{"compound": "β2(2×4) reconstruction of otherwise bare InAs(001)", "system": "reaction Cl* + H* → HCl(g) (recombinative desorption) at a threefold atom at the trench's edge and the dimer atom that it bears (In-Cl and As-H), 2.96 nm² cell", "method": "transition-state theory on rev-vdW-DF2//r2SCAN+rVV10", "remark": "r2SCAN+rVV10 missed its lab check on barriers; the products lie above the transition state", "log k (base 10, s⁻¹), 400 °C": 6.4, "log k (base 10, s⁻¹), 550 °C": 7.6, "log k (base 10, s⁻¹), 700 °C": 8.4}